Computed values

A freestanding sheet of Sn2Se3S was studied in DFT-PBEsol (remark: doubtful: the cell and its end members may not have kept one structure), where its E_mix (reference: SnS2 and SnSe2 sheets of the same type) equals 4.496 meV/atom.